Q: What does Boltzmann equation in r2SCAN+rVV10 give for Ge10Se3 [Im-3] (temperature: 300)?
A: The average lattice thermal conductivity at 300 K (r2SCAN+rVV10) is 5 W/m·K, the smallest principal value of the lattice thermal conductivity tensor at 300 K from the Boltzmann transport equation with r²SCAN is 5.05 W/m·K, the max-to-min anisotropy ratio of the phonon thermal conductivity at 300 K from r²SCAN BTE calculations is 1.00, the r2SCAN BTE mode-averaged phonon linewidth normalized by frequency at 300 K is 0.93 % and the coherence fraction κC/(κP + κC) at 300 K from r2SCAN BTE calculations is 3.27 %.

Task: estimate the Boltzmann equation in r2SCAN+rVV10 result for Sc2OSe2 [C2/m] (temperature: 300).
Answer: average lattice thermal conductivity at 300 K (r2SCAN+rVV10) 3.35 W/m·K, smallest principal value of the lattice thermal conductivity tensor at 300 K from the Boltzmann transport equation with r²SCAN 2.88 W/m·K, max-to-min anisotropy ratio of the phonon thermal conductivity at 300 K from r²SCAN BTE calculations 1.28, mode-averaged phonon linewidth normalized by frequency at 300 K in r2SCAN with van der Waals corrections 2.0 % and coherence fraction κC/(κP + κC) at 300 K from r2SCAN BTE calculations 12.49 %

Q: What does Boltzmann equation in r2SCAN+D4 give for MoO2 [P63/mmc] (temperature: 300)?
A: The average lattice thermal conductivity at 300 K (r2SCAN+rVV10) is 143.5 W/m·K, the smallest principal value of the lattice thermal conductivity tensor at 300 K from the Boltzmann transport equation with r²SCAN is 3.01 W/m·K, the max-to-min anisotropy ratio of the phonon thermal conductivity at 300 K from r²SCAN BTE calculations is 70.94, the r2SCAN BTE mode-averaged phonon linewidth normalized by frequency at 300 K is 0.37 % and the coherence fraction κC/(κP + κC) at 300 K from r2SCAN BTE calculations is 0.03 %.

Task: estimate the Boltzmann equation in r2SCAN+rVV10 result for ZnGa4P4S [R3m] (temperature: 300).
Answer: average lattice thermal conductivity at 300 K (r2SCAN+rVV10) 40.2 W/m·K, smallest principal value of the lattice thermal conductivity tensor at 300 K from the Boltzmann transport equation with r²SCAN 34.81 W/m·K, max-to-min anisotropy ratio of the phonon thermal conductivity at 300 K from r²SCAN BTE calculations 1.23, r2SCAN BTE mode-averaged phonon linewidth normalized by frequency at 300 K 0.77 % and coherence fraction κC/(κP + κC) at 300 K from r2SCAN BTE calculations 0.22 %

Task: estimate the Boltzmann equation in r2SCAN+rVV10 result for ZnBeS2 [I-42d, #122] (temperature: 300).
Answer: average lattice thermal conductivity at 300 K (r2SCAN+rVV10) 22.4 W/m·K, smallest principal value of the lattice thermal conductivity tensor at 300 K from the Boltzmann transport equation with r²SCAN 22.00 W/m·K, max-to-min anisotropy ratio of the phonon thermal conductivity at 300 K from r²SCAN BTE calculations 1.03, r2SCAN BTE mode-averaged phonon linewidth normalized by frequency at 300 K 0.60 % and coherence fraction κC/(κP + κC) at 300 K from r2SCAN BTE calculations 0.56 %

Q: What does Boltzmann equation in r2SCAN+rVV10 give for Cs2HgSnTe4 [I-42m, #121] (temperature: 300)?
A: The average lattice thermal conductivity at 300 K (r2SCAN+rVV10) is 0.63 W/m·K, the smallest principal value of the lattice thermal conductivity tensor at 300 K from the Boltzmann transport equation with r²SCAN is 0.50 W/m·K, the max-to-min anisotropy ratio of the phonon thermal conductivity at 300 K from r²SCAN BTE calculations is 1.80, the r2SCAN BTE mode-averaged phonon linewidth normalized by frequency at 300 K is 4.06 % and the coherence fraction κC/(κP + κC) at 300 K from r2SCAN BTE calculations is 10.58 %.

Q: What does Boltzmann equation in r2SCAN+rVV10 give for BeNH (beryllium imide) [P4/nmm, #129] (temperature: 300)?
A: The average lattice thermal conductivity at 300 K (r2SCAN+rVV10) is 80.5 W/m·K, the smallest principal value of the lattice thermal conductivity tensor at 300 K from the Boltzmann transport equation with r²SCAN is 9.10 W/m·K, the max-to-min anisotropy ratio of the phonon thermal conductivity at 300 K from r²SCAN BTE calculations is 12.76, the r2SCAN BTE mode-averaged phonon linewidth normalized by frequency at 300 K is 1.09 % and the coherence fraction κC/(κP + κC) at 300 K from r2SCAN BTE calculations is 0.59 %.

Task: estimate the Boltzmann equation in r2SCAN+rVV10 result for ZnBe3Te4 [P-43m, #215] (temperature: 300).
Answer: average lattice thermal conductivity at 300 K (r2SCAN+rVV10) 26.0 W/m·K, smallest principal value of the lattice thermal conductivity tensor at 300 K from the Boltzmann transport equation with r²SCAN 26.03 W/m·K, max-to-min anisotropy ratio of the phonon thermal conductivity at 300 K from r²SCAN BTE calculations 1.00, r2SCAN BTE mode-averaged phonon linewidth normalized by frequency at 300 K 0.42 % and coherence fraction κC/(κP + κC) at 300 K from r2SCAN BTE calculations 0.61 %